hydroxylated (101) face of α-cristobalite SiO2 with 4.9 OH nm⁻² present as single silanols, band of the O-H stretch of OH bonded to Zr (the highest in wavenumber of 3 such; one mode per cell) at the reacting site before the step Zr-O-H* + HfCl4 → Zr-O-HfCl3* + HCl (earlier: ZrCl4 binds at O-H and loses Cl as HCl, then H2O replaces the grafted group's Cl with OH, releasing HCl (three times)), in-plane cell area of 1.6 nm²
functional: r2SCAN+rVV10
⟨d⟩ of the stretching bonds: 0.955 angstrom
axial component of the bond's Cartesian interatomic force constant: 52.9 eV/Å²